Calculated properties

NaScTe2 [R-3m]; self-consistent phonons (a learned potential corrected by r²SCAN+rVV10, on DFT's structure as the potential relaxed it when warm); mean atomic volume at 300 K by SCPH with an r²SCAN-corrected machine-learned force field: 28.94 Å³/atom; anharmonicity measure σ at 300 K from SCPH with an r2SCAN+rVV10-corrected potential: 0.24